We ran rev-vdW-DF2 on the F penetration TS at ScSi(010) (Sc-terminated) (axes c < a < b, the most weakly bound atom of an adsorbed layer of 5.2 F atoms/nm² (3 per cell), with the others left on the surface, between its most stable site on the surface and that up to 2.15 Å deep) (remark: the saddle leads to a state with another adatom moved) and found that its maximum host-atom displacement induced by all F atoms in the cell is 1.23 angstrom and its F-induced host strain energy (supercell total for all F atoms) is 2.64 eV. We ran rev-vdW-DF2 on atomic O on the Ru(10-11) surface (1.5 O atoms/nm², most stable site) and found that its maximal displacement magnitude among host atoms is 0.06 angstrom and its strain energy in the host matrix is 0.10 eV. We ran rev-vdW-DF2 on subsurface H_i in Pd(111) (the most weakly bound atom of an adsorbed layer of 15.1 H atoms/nm² (9 per cell), with the others left on the surface, most stable site up to 2.15 Å deep) and found that its maximum host-atom displacement induced by all H atoms in the cell is 0.10 angstrom and its H-induced host strain energy (supercell total for all H atoms) is 0.12 eV. We ran rev-vdW-DF2 on subsurface N_i in Mo(100) (the most weakly bound atom of an adsorbed layer of 5.0 N atoms/nm² (4 per cell), with the others left on the surface, most stable site 2.15 to 4.3 Å deep) and found that its maximum host-atom displacement induced by all N atoms in the cell is 0.63 angstrom and its N-induced host strain energy (supercell total for all N atoms) is 2.10 eV. We ran rev-vdW-DF2 on the transition state for diffusion of H into the Si/Ti-terminated Ti5Si3(0001) surface (the most weakly bound atom of an adsorbed layer of 10.4 H atoms/nm² (5 per cell), with the others left on the surface, between its most stable site on the surface and that up to 2.15 Å deep) (remark: the highest saddle may be that of a move along the surface; the saddle leads to a state with another adatom moved) and found that its maximum host-atom displacement induced by all H atoms in the cell is 0.21 angstrom and its H-induced host strain energy (supercell total for all H atoms) is 0.33 eV. When a subsurface H interstitial at the Rh(211) stepped surface (the most weakly bound atom of an adsorbed layer of 15.5 H atoms/nm² (11 per cell), with the others left on the surface, most stable site up to 2.15 Å deep) is calculated with rev-vdW-DF2, the maximum host-atom displacement induced by all H atoms in the cell is 0.12 angstrom and the H-induced host strain energy (supercell total for all H atoms) is 0.34 eV. When the transition state for diffusion of O into the Si-terminated hexagonal MoSi2(10-11) surface (1.4 O atoms/nm², between its most stable site up to 2.15 Å deep and that 2.15 to 4.3 Å deep) is calculated with rev-vdW-DF2, the maximal displacement magnitude among host atoms is 0.46 angstrom and the strain energy in the host matrix is 1.42 eV. When N at a subsurface interstitial site of the C54-phase TiSi2(131) surface terminated by both Si and Ti (axes a < b < c, 1.4 N atoms/nm², most stable site 2.15 to 4.3 Å deep) is calculated with rev-vdW-DF2, the maximal displacement magnitude among host atoms is 0.39 angstrom and the strain energy in the host matrix is 1.09 eV.